When Mn3La2Si5 [P-1, #2] is calculated with DFT (r2SCAN), the V/N is 17.9 Å3/atom.
We ran DFT (r2SCAN) on RuMnTaTi [P4mm, #99] and found that its reflectivity at 450 nm is 61 %, its reflectivity at 550 nm is 59 %, its reflectivity at 633 nm is 57 % and its reflectivity at 650 nm is 57 %.
We ran DFT (r2SCAN) on Pt5YGe [P4/mmm, #123] and found that its DOS(EF) is 0.23 per eV per atom.
We ran DFT (r2SCAN) on GaPtCa [Pnma, #62] and found that its shear elastic modulus is 25.6 GPa, its Young modulus is 70.2 GPa, its lateral contraction ratio ν is 0.37, its density is 8.52 g cm⁻³, its bulk modulus of elasticity is 91.4 GPa and its elastic anisotropy (universal index) is 0.86.
When C4H8Cl3MoO2 [P-1] is calculated with hybrid DFT (HSE06), the largest sphere-integrated Mo moment magnitude is 0.38 μB.
We ran r2SCAN+U shifted to the HSE06 gap on IrNiZn2O6 [P21/c, #14] and found that its calculated E_onset − Eg is 0.05 eV, its photon energy at which the direct absorption coefficient reaches 10 μm⁻¹ is 1.48 eV, its direct absorption coefficient at 589 nm is 56 per μm and its ideal solar cell efficiency η (thickness L = 0.5 μm, direct absorption) is 31.6 %.
When Ba8Sb3PI4 [R-3m, #166] is calculated with r2SCAN+rVV10, the per-atom electron population of the occupied P(3p) states is 5.0, the occupied P 3p band centre relative to the VBM is -0.61 eV, the per-atom electron population of the occupied I(5p) states is 5.7 and the occupied I 5p band centre relative to the VBM is -3.76 eV.
When Pr2O3 [Ia-3] is calculated with DFT (r2SCAN), the shortest Pr–O bond length is 2.39 Å.
When Mg2HfNb3N6 [C2/m] is calculated with DFT (r2SCAN), the wavelength of the reflectance dip is 430 nm and the reflectance at the dip is 29 %.
We ran DFT (r2SCAN) on Zn2FrHP2O8 [Cmce, #64] and found that its V/N is 14.9 Å3/atom.
We ran DFT (r2SCAN) on CuCsBrF2 [Cmcm, #63] and found that its energy offset ΔE to the next same-spin valence band is 0.72 eV.
We ran hybrid DFT (HSE06) on SnNa4Te4 [P212121, #19] and found that its calculated band gap Eg is 1.73 eV.
When In3Au4 [I4/mmm, #139] is calculated with DFT (r2SCAN), the absorption cross section per particle volume (C_abs/V) for a small sphere immersed in water, 400 to 700 nm is 11 μm²/μm³ and the absorption cross section per particle volume (C_abs/V) for a small sphere immersed in water, 700 to 1350 nm is 2.5 μm²/μm³.
When In5RbS8 [C2/m, #12] is calculated with DFT (r2SCAN), the electron effective mass m* is 0.21 m_e.
When Li2USnCl8 [P-1] is calculated with r2SCAN+U, the calculated band gap Eg is 1.50 eV.
When SnTiPd2 [I4/mmm, #139] is calculated with DFT (r2SCAN), the E_form is -0.61 eV/atom.